DFT results

V2Ru (Cmcm), (0 1 0) surface plane, thickness t = 12.6 Å by MS-B86bl => vacuum work function 4.48 eV
V4GaGeC2 (P-6m2), (11-20) surface plane, thickness t = 4.4 Å by r²SCAN => vacuum work function 3.92 eV
Ti2Co (I4/mmm), (1 0 0) surface plane, thickness t = 11.8 Å by BLYP => vacuum work function 2.75 eV
Ag2In3 (P4/mbm), (1 0 0) surface plane, thickness t = 7.5 Å by GGA-PBEsol => vacuum work function 4.29 eV
HfCuGe2 (P4/nmm), (1 0 0) surface plane, thickness t = 5.6 Å by HISS+SOC => vacuum work function 4.44 eV
Ti2Mo2Ru (I4/mmm), (110) surface, 6.5 Å film by WC => vacuum work function 4.17 eV
SrInN, slab cut parallel to the (100) plane, about 10 Å thick, orientation given in the ordered crystal's axes, with thallium in place of the outermost indium by MS0 => vacuum work function 3.10 eV
Rh4Co (C2/m), (0 0 1) surface plane, thickness t = 11.2 Å by LDA => vacuum work function 5.05 eV
LaScPd2 (P4/mmm), (1 1 0) surface plane, thickness t = 11.9 Å by MGGAC => vacuum work function 2.96 eV
Pd2AuZn (Fm-3m), (1 1 0) surface plane, thickness t = 4.4 Å by HSE => vacuum work function 4.97 eV
WSeTe, Ga substituting for W in a sheet, 25% Ga by GGA-PBEsol (remark: doubtful) => vacuum work function 5.07 eV
LiTaIrAl (F-43m), (1 1 0) surface plane, thickness t = 6.5 Å by vdW-DF-C09 => vacuum work function 3.55 eV
Mg2TiAu3 (P4/mmm), (1 1 0) surface plane, thickness t = 8.9 Å by GGA-PBEsol => vacuum work function 4.11 eV
HfSn4SSe9, P substituting for Se (site 2 of 9) in a sheet, 1 in 18 by r²SCAN+rVV10 (remark: doubtful) => vacuum work function 6.12 eV
La8PtAu2 (C2/m), (110) surface, 15.0 Å film by HSE => vacuum work function 2.73 eV
LaCoAl (C2/m), (0 1 0) surface plane, thickness t = 8.9 Å by GGA-PBEsol => vacuum work function 3.50 eV
V5Ge (Cmmm), (1 0 0) surface plane, thickness t = 4.1 Å by r²SCAN+D3(BJ)-ATM+SOC => vacuum work function 4.62 eV
La2RuSi (R3m), (11-20) surface plane, thickness t = 10.4 Å by HSE => vacuum work function 3.00 eV
V (Im-3m), (111) surface, 7.7 Å film by r²SCAN => vacuum work function 3.75 eV [lab value: V (Im-3m): work function = 4.12 eV (thermionic)]
SrCaPtAu (F-43m), (1 1 0) surface plane, thickness t = 5.1 Å by TM (remark: doubtful) => vacuum work function 2.51 eV
Ca2Ni3CuSi2 (P3m1), (11-20) surface, 9.9 Å film by HSE12s => vacuum work function 3.74 eV
Zr3W3N4 (C2), (1 0 0) surface plane, thickness t = 15.7 Å by HSE => vacuum work function 3.19 eV
MgLa2 (Cmcm), (001) surface, 5.7 Å film by HSE12s (remark: doubtful: the cells may differ in a second way, such as a distortion that only some of them made, so their differences needn't come from the stated change) => vacuum work function 3.19 eV
ZrTiSi (P4/nmm), (1 0 0) surface plane, thickness t = 9.4 Å by r²SCAN => vacuum work function 3.79 eV
EuPdP (P63/mmc), (11-20) surface plane, thickness t = 4.1 Å by GGA-PBEsol => vacuum work function 3.70 eV
ZrTiCu (I4mm), (1 1 0) surface plane, thickness t = 8.6 Å by r²SCAN+SOC => vacuum work function 3.86 eV
Ni2AuSn (I4/mmm), (101) surface, 8.8 Å film by HSE => vacuum work function 4.66 eV
W2Al5 (P4/mbm), (1 0 0) surface plane, thickness t = 4.6 Å by GGA-PBEsol => vacuum work function 4.43 eV
Ba2GaSe (Cmcm), (001) surface, 9.1 Å film by r²SCAN => vacuum work function 2.10 eV
YNi2Zn (Pmma), (0 0 1) surface plane, thickness t = 19.6 Å by LDA => vacuum work function 3.65 eV
U2Ni2Sn (P4/mbm), (100) surface, 13.3 Å film by GGA-PBEsol => vacuum work function 3.52 eV
CaMg5Sn6, slab cut parallel to the (010) plane, ~14 Å thick ({110} of the parent tetragonal lattice) by HSE => vacuum work function 3.76 eV